DFT results

| compound | space group | functional | remark | enthalpy of formation [eV/atom] |
|---|---|---|---|---|
| Ga4AlN2P3 | R3m | PET-MAD-S 1.6 (machine-learned potential) | - | -0.40 |
| Na2SnH6 | Fm-3m | DFT-HSE06 | doubtful: it includes the strain energy of another functional's geometry | 0.15 |
| Sn2HfSiS2Se6 | Cm | DFT-r2SCAN | doubtful: it includes the strain energy of another functional's geometry | -0.66 |
| SrPd2P2 | P4/mmm | DFT-PBEsol | - | -0.88 |
| BaSrMgB2S6 | Cm | r²SCAN+D3(BJ) | doubtful: it includes the strain energy of another functional's geometry | -1.51 |
| AuAlSeS | Pma2 | rVV10 | - | -0.66 |
| Pt5Al | Cmmm | DFT (LDA) | doubtful: it includes the strain energy of another functional's geometry | -0.47 |
| Au2CdSiSe2Te2 | Fmm2 | DFT-r2SCAN | - | -0.20 |